## Co (space group P6_3/mmc), substrate-free layer, 0.79 nm thick, parallel to the (0001) plane, 4 atomic planes, ordered array of 9.6 O adatoms per nm² on the upper surface
PBEsol results
density of states at the Fermi energy per conductor atom: 1.05 states/(eV atom)